| Crystal | System | Functional | Remark | q for E_VBM ≤ EF ≤ E_CBM in a-InGaZnO4 [e] |
|---|---|---|---|---|
| near-interfacial V_O in an amorphous SiO2/InGaZnO4 bilayer, both layers amorphous | distance to interface 1 = 3.3 Å, in a-InGaZnO4, nearest neighbors 1 × Ga, 1 × In, 2 × Zn | HSE | one site in one model; shallow levels aren't counted; includes a wider rearrangement of the stack; a lower structure may be missing | 2 |
| near-interfacial V_O in an amorphous Al2O3/InGaZnO4 bilayer, both layers amorphous | 2.0 Å from interface 1 on the amorphous Al2O3 side | r²SCAN | one site in one model; shallow levels aren't counted; a lower structure may be missing | 2 |
| O-deficient site (V_O) with added F close to the a-HfO2/a-InGaZnO4 interface | 5.7 Å from interface 1 on the amorphous HfO2 side | HISS | one site in one model; shallow levels aren't counted | 1 |